DFT results

r²SCAN predicts that orthorhombic Au1 O1 S1 Y1 (Cmme, #67) (+1% biaxial strain in the (001) plane) has an average electron effective mass of 1.06 m_e.
r²SCAN gives trigonal Cs1 Pd1 Rb1 Si2 (P3m1, #156) an average electron effective mass of 0.36 m_e.
GGA-PBEsol predicts that tetragonal Ba2 Cd1 N2 (I4/mmm, #139) has an average electron effective mass of 0.93 m_e.
TASK gives tetragonal At2 Cl2 Cs2 Ge1 (I4/mmm, #139) (on the lattice of Cs2SnCl2At2) an average electron effective mass of 0.40 m_e.